DFT results

Q: What does HSE06 + Boltzmann transport with a constant mean free path give for CsAuCl3 (space group Pm-3m) (r2SCAN structure) (remark: the same calculation in r2SCAN missed its lab check; without dispersion, so weakly bound layers or chains may lie too far apart)?
A: The ordinary RH at 295 K (low-field limit, negative if electron-like) is 4.95 ×10⁻¹⁰ m³/C.

Q: What does r2SCAN with spin–orbit coupling + Boltzmann transport with a constant relaxation time give for tetragonal PdO (space group P42/mmc) (r2SCAN structure) (remark: the same calculation in r2SCAN missed its lab check on Hall coefficients for a constant mean free path; it has a gap, or nearly one, in some functional, so may be no metal; the mean Hall coefficient's sign depends on the scattering that is assumed)?
A: The initial slope dρ_H/dB of the ordinary Hall resistivity for B ∥ a at 295 K (negative if electron-like) is -24.7 ×10⁻¹⁰ m³/C, the low-field ordinary Hall coeff. (295 K, B ∥ c, n-type negative) is 12.2 ×10⁻¹⁰ m³/C and the direction-averaged initial slope dρ_H/dB of the ordinary Hall resistivity at 295 K (negative if electron-like) is -12.4 ×10⁻¹⁰ m³/C.

Q: What does HSE06 + Boltzmann transport with a constant relaxation time give for YAg (space group Pm-3m) (r2SCAN structure) (remark: the same calculation in r2SCAN missed its lab check on Hall coefficients for a constant mean free path)?
A: The ordinary RH at 295 K (low-field limit, negative if electron-like) is 0.931 ×10⁻¹⁰ m³/C.

Q: What does r2SCAN with spin–orbit coupling + Boltzmann transport with a constant mean free path give for FeB-type HfSi (space group Pnma) (r2SCAN structure, axes b < c < a) (remark: the same calculation in r2SCAN missed its lab check)?
A: The initial slope dρ_H/dB of the ordinary Hall resistivity for B ∥ a at 295 K (negative if electron-like) is -22.9 ×10⁻¹⁰ m³/C, the ordinary RH (B ∥ b, B → 0, 295 K) is -27.1 ×10⁻¹⁰ m³/C, the low-field ordinary Hall coeff. (295 K, B ∥ c, n-type negative) is -2.36 ×10⁻¹⁰ m³/C and the direction-averaged initial slope dρ_H/dB of the ordinary Hall resistivity at 295 K (negative if electron-like) is -17.5 ×10⁻¹⁰ m³/C.

Q: What does r2SCAN + Boltzmann transport with a constant relaxation time give for Zr6CuBi2 (space group No. 189) (r2SCAN-relaxed structure) (remark: this method missed its lab check on Hall coefficients for a constant mean free path; so anisotropic that a polycrystal's value can lie far from the mean)?
A: The initial slope dρ_H/dB of the ordinary Hall resistivity for B ∥ a at 295 K (negative if electron-like) is 0.951 ×10⁻¹⁰ m³/C, the low-field ordinary Hall coeff. (295 K, B ∥ c, n-type negative) is 29.3 ×10⁻¹⁰ m³/C and the direction-averaged initial slope dρ_H/dB of the ordinary Hall resistivity at 295 K (negative if electron-like) is 10.4 ×10⁻¹⁰ m³/C.

Task: estimate the PBEsol + Boltzmann transport with a constant relaxation time result for BaMgGe (space group No. 129) (r2SCAN-relaxed structure) (remark: the same calculation in r2SCAN missed its lab check on Hall coefficients for a constant mean free path; the mean Hall coefficient's sign depends on the scattering that is assumed; so anisotropic that a polycrystal's value can lie far from the mean).
Answer: initial slope dρ_H/dB of the ordinary Hall resistivity for B ∥ a at 295 K (negative if electron-like) -11.1 ×10⁻¹⁰ m³/C, low-field ordinary Hall coeff. (295 K, B ∥ c, n-type negative) 15.3 ×10⁻¹⁰ m³/C and direction-averaged initial slope dρ_H/dB of the ordinary Hall resistivity at 295 K (negative if electron-like) -2.29 ×10⁻¹⁰ m³/C

Q: What does PBEsol + Boltzmann transport with a constant relaxation time give for Sr3Tl5 (space group No. 63) (after r2SCAN structural relaxation, unit cell with b < a < c) (remark: the same calculation in r2SCAN missed its lab check on Hall coefficients for a constant mean free path; a component's sign depends on the scattering that is assumed)?
A: The initial slope dρ_H/dB of the ordinary Hall resistivity for B ∥ a at 295 K (negative if electron-like) is -2.29 ×10⁻¹⁰ m³/C, the ordinary RH (B ∥ b, B → 0, 295 K) is -2.93 ×10⁻¹⁰ m³/C, the low-field ordinary Hall coeff. (295 K, B ∥ c, n-type negative) is 0.710 ×10⁻¹⁰ m³/C and the direction-averaged initial slope dρ_H/dB of the ordinary Hall resistivity at 295 K (negative if electron-like) is -1.50 ×10⁻¹⁰ m³/C.

Task: estimate the PBEsol + Boltzmann transport with a constant mean free path result for Rh2Ga9 (space group No. 14) (after r2SCAN structural relaxation, unit cell with b < a < c) (remark: the same calculation in r2SCAN missed its lab check).
Answer: direction-averaged initial slope dρ_H/dB of the ordinary Hall resistivity at 295 K (negative if electron-like) 1.19 ×10⁻¹⁰ m³/C

Q: What does PBEsol + Boltzmann transport with a constant mean free path give for BaNb4O6 (space group No. 123) (r2SCAN-relaxed structure) (remark: the same calculation in r2SCAN missed its lab check)?
A: The initial slope dρ_H/dB of the ordinary Hall resistivity for B ∥ a at 295 K (negative if electron-like) is 0.323 ×10⁻¹⁰ m³/C, the low-field ordinary Hall coeff. (295 K, B ∥ c, n-type negative) is -0.907 ×10⁻¹⁰ m³/C and the direction-averaged initial slope dρ_H/dB of the ordinary Hall resistivity at 295 K (negative if electron-like) is -0.087 ×10⁻¹⁰ m³/C.

Task: estimate the LAK + Boltzmann transport with a constant mean free path result for Mg2Ir5GaB2 (space group No. 127) (r2SCAN-relaxed structure) (remark: the same calculation in r2SCAN missed its lab check).
Answer: initial slope dρ_H/dB of the ordinary Hall resistivity for B ∥ a at 295 K (negative if electron-like) 3.76 ×10⁻¹⁰ m³/C, low-field ordinary Hall coeff. (295 K, B ∥ c, n-type negative) 1.56 ×10⁻¹⁰ m³/C and direction-averaged initial slope dρ_H/dB of the ordinary Hall resistivity at 295 K (negative if electron-like) 3.03 ×10⁻¹⁰ m³/C

Task: estimate the LAK + Boltzmann transport with a constant mean free path result for V2P (space group Pnma) (r2SCAN structure, axes b < a < c) (remark: the same calculation in r2SCAN missed its lab check).
Answer: initial slope dρ_H/dB of the ordinary Hall resistivity for B ∥ a at 295 K (negative if electron-like) -1.29 ×10⁻¹⁰ m³/C, ordinary RH (B ∥ b, B → 0, 295 K) -1.40 ×10⁻¹⁰ m³/C, low-field ordinary Hall coeff. (295 K, B ∥ c, n-type negative) -1.58 ×10⁻¹⁰ m³/C and direction-averaged initial slope dρ_H/dB of the ordinary Hall resistivity at 295 K (negative if electron-like) -1.42 ×10⁻¹⁰ m³/C

Q: What does r2SCAN with spin–orbit coupling + Boltzmann transport with a constant relaxation time give for BaIr2P2 (space group No. 139) (r2SCAN-relaxed structure) (remark: the same calculation in r2SCAN missed its lab check on Hall coefficients for a constant mean free path; a component's sign depends on the scattering that is assumed)?
A: The initial slope dρ_H/dB of the ordinary Hall resistivity for B ∥ a at 295 K (negative if electron-like) is 0.330 ×10⁻¹⁰ m³/C, the low-field ordinary Hall coeff. (295 K, B ∥ c, n-type negative) is -1.25 ×10⁻¹⁰ m³/C and the direction-averaged initial slope dρ_H/dB of the ordinary Hall resistivity at 295 K (negative if electron-like) is -0.197 ×10⁻¹⁰ m³/C.

Q: What does r2SCAN with spin–orbit coupling + Boltzmann transport with a constant relaxation time give for Li2AgSn2 (space group No. 141) (r2SCAN-relaxed structure) (remark: the same calculation in r2SCAN missed its lab check on Hall coefficients for a constant mean free path)?
A: The initial slope dρ_H/dB of the ordinary Hall resistivity for B ∥ a at 295 K (negative if electron-like) is 4.70 ×10⁻¹⁰ m³/C, the low-field ordinary Hall coeff. (295 K, B ∥ c, n-type negative) is 2.33 ×10⁻¹⁰ m³/C and the direction-averaged initial slope dρ_H/dB of the ordinary Hall resistivity at 295 K (negative if electron-like) is 3.91 ×10⁻¹⁰ m³/C.

Q: What does r2SCAN + Boltzmann transport with a constant mean free path give for ZrCo3B2 (space group P6/mmm) (r2SCAN structure) (remark: this method missed its lab check; the lattice has imaginary phonons at 295 K in one or more functionals; the mean Hall coefficient's sign depends on the scattering that is assumed; the bands' parts of the mean Hall coefficient nearly cancel, so unequal scattering could change even its sign; so anisotropic that a polycrystal's value can lie far from the mean)?
A: The initial slope dρ_H/dB of the ordinary Hall resistivity for B ∥ a at 295 K (negative if electron-like) is 0.265 ×10⁻¹⁰ m³/C, the low-field ordinary Hall coeff. (295 K, B ∥ c, n-type negative) is -0.808 ×10⁻¹⁰ m³/C and the direction-averaged initial slope dρ_H/dB of the ordinary Hall resistivity at 295 K (negative if electron-like) is -0.093 ×10⁻¹⁰ m³/C.

Task: estimate the r2SCAN + Boltzmann transport with a constant relaxation time result for SrCd2Ge2 (space group No. 139) (r2SCAN-relaxed structure) (remark: this method missed its lab check on Hall coefficients for a constant mean free path; the mean Hall coefficient's sign depends on the scattering that is assumed).
Answer: initial slope dρ_H/dB of the ordinary Hall resistivity for B ∥ a at 295 K (negative if electron-like) 9.28 ×10⁻¹⁰ m³/C, low-field ordinary Hall coeff. (295 K, B ∥ c, n-type negative) 4.24 ×10⁻¹⁰ m³/C and direction-averaged initial slope dρ_H/dB of the ordinary Hall resistivity at 295 K (negative if electron-like) 7.60 ×10⁻¹⁰ m³/C

Q: What does HSE06 + Boltzmann transport with a constant mean free path give for Zr2Rh (space group I4/mcm) (r2SCAN structure) (remark: the same calculation in r2SCAN missed its lab check; the lattice has imaginary phonons at 295 K in one or more functionals)?
A: The initial slope dρ_H/dB of the ordinary Hall resistivity for B ∥ a at 295 K (negative if electron-like) is 0.951 ×10⁻¹⁰ m³/C, the low-field ordinary Hall coeff. (295 K, B ∥ c, n-type negative) is -0.443 ×10⁻¹⁰ m³/C and the direction-averaged initial slope dρ_H/dB of the ordinary Hall resistivity at 295 K (negative if electron-like) is 0.486 ×10⁻¹⁰ m³/C.

Task: estimate the r2SCAN + Boltzmann transport with a constant relaxation time result for MnP-type PtGe (after r2SCAN structural relaxation, unit cell with b < a < c) (remark: this method missed its lab check on Hall coefficients for a constant mean free path; the mean Hall coefficient's sign depends on the scattering that is assumed).
Answer: initial slope dρ_H/dB of the ordinary Hall resistivity for B ∥ a at 295 K (negative if electron-like) 1.12 ×10⁻¹⁰ m³/C, ordinary RH (B ∥ b, B → 0, 295 K) -2.73 ×10⁻¹⁰ m³/C, low-field ordinary Hall coeff. (295 K, B ∥ c, n-type negative) 3.01 ×10⁻¹⁰ m³/C and direction-averaged initial slope dρ_H/dB of the ordinary Hall resistivity at 295 K (negative if electron-like) 0.464 ×10⁻¹⁰ m³/C

Q: What does HSE06 + Boltzmann transport with a constant relaxation time give for CoIn3 (space group No. 136) (r2SCAN-relaxed structure) (remark: the same calculation in r2SCAN missed its lab check on Hall coefficients for a constant mean free path; the mean Hall coefficient's sign depends on the scattering that is assumed)?
A: The initial slope dρ_H/dB of the ordinary Hall resistivity for B ∥ a at 295 K (negative if electron-like) is 2.96 ×10⁻¹⁰ m³/C, the low-field ordinary Hall coeff. (295 K, B ∥ c, n-type negative) is -10.4 ×10⁻¹⁰ m³/C and the direction-averaged initial slope dρ_H/dB of the ordinary Hall resistivity at 295 K (negative if electron-like) is -1.49 ×10⁻¹⁰ m³/C.

Q: What does HSE06 + Boltzmann transport with a constant relaxation time give for Pd7Ga3 (space group No. 12) (r2SCAN-relaxed structure, b < c < a) (remark: the same calculation in r2SCAN missed its lab check on Hall coefficients for a constant mean free path; so anisotropic that a polycrystal's value can lie far from the mean)?
A: The direction-averaged initial slope dρ_H/dB of the ordinary Hall resistivity at 295 K (negative if electron-like) is 0.837 ×10⁻¹⁰ m³/C.

Q: What does PBEsol + Boltzmann transport with a constant mean free path give for SrAg2Ge2 (space group No. 139) (r2SCAN-relaxed structure) (remark: the same calculation in r2SCAN missed its lab check; a component's sign depends on the scattering that is assumed)?
A: The initial slope dρ_H/dB of the ordinary Hall resistivity for B ∥ a at 295 K (negative if electron-like) is 0.715 ×10⁻¹⁰ m³/C, the low-field ordinary Hall coeff. (295 K, B ∥ c, n-type negative) is -0.593 ×10⁻¹⁰ m³/C and the direction-averaged initial slope dρ_H/dB of the ordinary Hall resistivity at 295 K (negative if electron-like) is 0.279 ×10⁻¹⁰ m³/C.

Q: What does LAK + Boltzmann transport with a constant relaxation time give for Hf6CoBi2 (space group No. 189) (r2SCAN-relaxed structure) (remark: the same calculation in r2SCAN missed its lab check on Hall coefficients for a constant mean free path; so anisotropic that a polycrystal's value can lie far from the mean)?
A: The initial slope dρ_H/dB of the ordinary Hall resistivity for B ∥ a at 295 K (negative if electron-like) is -1.97 ×10⁻¹⁰ m³/C, the low-field ordinary Hall coeff. (295 K, B ∥ c, n-type negative) is 41.0 ×10⁻¹⁰ m³/C and the direction-averaged initial slope dρ_H/dB of the ordinary Hall resistivity at 295 K (negative if electron-like) is 12.4 ×10⁻¹⁰ m³/C.

Task: estimate the HSE06 + Boltzmann transport with a constant relaxation time result for PtTe2 (space group No. 164) (r2SCAN-relaxed structure) (remark: the same calculation in r2SCAN missed its lab check on Hall coefficients for a constant mean free path; without dispersion, so weakly bound layers or chains may lie too far apart).
Answer: initial slope dρ_H/dB of the ordinary Hall resistivity for B ∥ a at 295 K (negative if electron-like) -7.20 ×10⁻¹⁰ m³/C, low-field ordinary Hall coeff. (295 K, B ∥ c, n-type negative) -7.93 ×10⁻¹⁰ m³/C and direction-averaged initial slope dρ_H/dB of the ordinary Hall resistivity at 295 K (negative if electron-like) -7.44 ×10⁻¹⁰ m³/C

Task: estimate the PBEsol + Boltzmann transport with a constant relaxation time result for LuPdSn (space group No. 189) (r2SCAN-relaxed structure) (remark: the same calculation in r2SCAN missed its lab check on Hall coefficients for a constant mean free path; so anisotropic that a polycrystal's value can lie far from the mean).
Answer: initial slope dρ_H/dB of the ordinary Hall resistivity for B ∥ a at 295 K (negative if electron-like) 1.60 ×10⁻¹⁰ m³/C, low-field ordinary Hall coeff. (295 K, B ∥ c, n-type negative) 29.6 ×10⁻¹⁰ m³/C and direction-averaged initial slope dρ_H/dB of the ordinary Hall resistivity at 295 K (negative if electron-like) 10.9 ×10⁻¹⁰ m³/C

Q: What does r2SCAN + Boltzmann transport with a constant mean free path give for Rh2P (space group No. 225) (r2SCAN-relaxed structure) (remark: this method missed its lab check)?
A: The ordinary RH at 295 K (low-field limit, negative if electron-like) is 2.45 ×10⁻¹⁰ m³/C.